compound	symmetry	functional	remark	result
La3Tl3S3Te2Se	Cm	r²SCAN+SOC	-	direction-averaged hole mass m_h (harmonic mean) 0.458 m0; enthalpy of mixing ΔH_mix from the R3m end members LaTlSSe and LaTlSTe 1.251 meV atom⁻¹
Rb4CsH5	R-3m	r²SCAN+D4	doubtful	direction-averaged hole mass m_h (harmonic mean) 0.885 m0
Na₂AuCuSe₂	C2/m	r²SCAN+D3(BJ)-ATM	-	direction-averaged hole mass m_h (harmonic mean) 0.799 m0
NaRbS	P4₂/mmc	DFT (PBEsol)	-	direction-averaged hole mass m_h (harmonic mean) 2.270 m0
CsLuS₂O₈	P3̄m1	DFT (LDA)	doubtful	direction-averaged hole mass m_h (harmonic mean) 4.395 m0
ZrSn₂O₆	P3̄1m	DFT (r2SCAN)	doubtful	direction-averaged hole mass m_h (harmonic mean) 1.373 m0
Ca2SiO4	Fddd	DFT (LDA)	-	direction-averaged hole mass m_h (harmonic mean) 1.492 m0
BaCaHf₂O₆	Imm2	r²SCAN+D3(BJ)-ATM	doubtful	direction-averaged hole mass m_h (harmonic mean) 0.954 m0
BaAl₂Se₄	I422	DFT (PBEsol)	-	direction-averaged hole mass m_h (harmonic mean) 0.567 m0; G_VRH 18.78 GPa; Hill-averaged Young's modulus 47.08 GPa; elastic stiffness constant C11 49.23 GPa; elastic stiffness constant C12 18.35 GPa
ScHAt₂	P6₃/mmc	rVV10	-	direction-averaged hole mass m_h (harmonic mean) 1.045 m0; G_VRH 12.64 GPa; Hill-averaged Young's modulus 33.34 GPa; elastic stiffness constant C11 73.50 GPa; elastic stiffness constant C12 35.47 GPa
CaAgSeBr	R3̄m	LDA (VWN)	-	direction-averaged hole mass m_h (harmonic mean) 0.646 m0
Ba₄Te₃O	Pm3̄m	DFT (PBEsol)	-	direction-averaged hole mass m_h (harmonic mean) 1.146 m0; G_VRH 19.98 GPa; Hill-averaged Young's modulus 50.32 GPa; elastic stiffness constant C11 83.28 GPa; elastic stiffness constant C12 10.69 GPa
BClBrI	P21/m	r²SCAN+D3(BJ)	doubtful	direction-averaged hole mass m_h (harmonic mean) 2.659 m0
Ga₂Al₂BAs₅	R3m	optB88-vdW	-	direction-averaged hole mass m_h (harmonic mean) 0.127 m0
CdGa₂O₄	P4̄2m	DFT (PBEsol)	doubtful	direction-averaged hole mass m_h (harmonic mean) 0.725 m0
RbAuSeTe2	C2/c	r²SCAN+D3(BJ)-ATM	-	direction-averaged hole mass m_h (harmonic mean) 0.631 m0
YGa4BN6	P3m1	DFT (r2SCAN)	-	direction-averaged hole mass m_h (harmonic mean) 1.143 m0
LuBiV₂O₈	I4̄	DFT (PBEsol)	doubtful	direction-averaged hole mass m_h (harmonic mean) 1.454 m0
ZnC₂N₂S₂	C2/m	DFT (LDA)	-	direction-averaged hole mass m_h (harmonic mean) 0.841 m0; G_VRH 13.56 GPa; Hill-averaged Young's modulus 34.96 GPa; Hill-averaged Poisson ratio 0.289
Zn₅STe₄	Imm2	PBEsol+D3	-	direction-averaged hole mass m_h (harmonic mean) 0.365 m0
CsBe₄P₃	P4/mmm	DFT (PBEsol)	-	direction-averaged hole mass m_h (harmonic mean) 0.293 m0; G_VRH 44.31 GPa; Hill-averaged Young's modulus 105.4 GPa; elastic stiffness constant C11 153.9 GPa; elastic stiffness constant C12 8.86 GPa
Na₂Be₂PAs	P6̄m2	mTASK	-	direction-averaged hole mass m_h (harmonic mean) 0.356 m0
In₂GaAl₂P₅	I4̄m2	DFT (PBEsol)	-	direction-averaged hole mass m_h (harmonic mean) 0.243 m0; G_VRH 40.33 GPa; Hill-averaged Young's modulus 103.2 GPa; elastic stiffness constant C11 140.3 GPa; elastic stiffness constant C12 34.17 GPa
Lu₅YO₉	P31m	OFR2	-	direction-averaged hole mass m_h (harmonic mean) 0.917 m0
Rb3YCl6	R-3	HLE16	doubtful	direction-averaged hole mass m_h (harmonic mean) 8.994 m0
KAg2PSe4	I-42m	DFT (PBEsol)	doubtful: the gap is so narrow that the bands may be inverted	direction-averaged hole mass m_h (harmonic mean) 0.456 m0
NaBeN	P6₃/mmc	r²SCAN+D3(BJ)	doubtful	direction-averaged hole mass m_h (harmonic mean) 0.663 m0
Hf₃ZrO₈	P4̄3m	DFT (r2SCAN)	doubtful	direction-averaged hole mass m_h (harmonic mean) 1.185 m0
CsRbAu2H6	I-4m2	r²SCAN+D3(BJ)	-	direction-averaged hole mass m_h (harmonic mean) 0.484 m0; frequency of the highest optical mode at Γ in the computed cell 2008 1/cm
NaIrS₂	R3̄m	DFT (LDA)	-	direction-averaged hole mass m_h (harmonic mean) 0.881 m0
In₂SnSi₃O₁₁	P1	MS1	-	direction-averaged hole mass m_h (harmonic mean) 5.382 m0
Li₂BiSbS₄	P2/m	TASK	-	direction-averaged hole mass m_h (harmonic mean) 1.114 m0